Sn6MgGe7Te14 (R3), (01-12) slab
functional: r²SCAN+rVV10
specific surface energy: 0.4 J/m^2

Cu3MgO4 (P42/m)
functional: r²SCAN+U
highest magnetic moment on any atom: 0.60 Bohr magnetons
magnetic polarization J: 0.00 T
energetic preference for ferromagnetism over the lowest-lying alternative ordering: -71 meV per magnetic atom